Computed values

Within PBEsol, Sb substituting for Ge (SbGe) (site 1 of 2) in monoclinic SnGe₂Si₃N₈ [Pm] (1 in 4) (remark: doubtful) is found to have a substitution energy of 3.49 eV.